r²SCAN on PBEsol geometries gives randomly placed Li vacancies in LiAl (space group Fd-3m) (6.2 per 100 lattice sites, or 12% of the Li sites) a density of states at the Fermi level of 0.13 states/(eV atom). r²SCAN+rVV10 on r²SCAN geometries predicts that one impact of a neutral 50 eV Ar atom on clean Si(100)-p(2×2) asymmetric-dimer surface after addition of 13.5 F/nm² (incident at 75° from the normal, on a line that passes 1.42 Å from F 0.9 Å above the top and 1.69 Å from F 0.3 Å above the top, slab at 0 K, at the moment of the greatest force on the projectile) (remark: not checked against measurements; one trajectory, not a mean) has a potential energy (relative to the slab at rest and the projectile far away) of 4.06 eV. ωB97M-V//r²SCAN+rVV10 predicts that the reaction Zn(CF3COO)2* + 2 H* (on O) → Zn vacancy holding 2 H + Zn(CF3COO)2(g) at a top Zn atom (originally bonded to 3 O) on bare wurtzite ZnO(10-10) (1.34 nm² cell) (remark: not checked against measurements; a state may be metastable) has a desorption energy of the etch product of 4.31 eV. optB88-vdW//rev-vdW-DF2 predicts that an adlayer of SiH on Ni-terminated δ-Ni2Si(100) (axes b < a < c) (1.05 nm² cell) (remark: not checked against measurements) has a mean formation energy per adsorbate (1.0 per nm², against SiH4(g) and H2(g)) of -0.76 eV, a mean formation energy per adsorbate (7.6 per nm², against SiH4(g) and H2(g)) of -0.85 eV, a mean formation energy per adsorbate (9.6 per nm², against SiH4(g) and H2(g)) of -0.77 eV and a mean formation energy per adsorbate (11.5 per nm², against SiH4(g) and H2(g)) of -0.67 eV.